DFT results

iron(III) antimonate in Cmmm, #65, element: Fe by PBEsol+U+V -> average linear-response Hubbard U 6.39 eV, mean linear-response V (metal–ligand) 1.24 eV, fraction of d character at the top of the valence band in PBEsol+U+V 8 %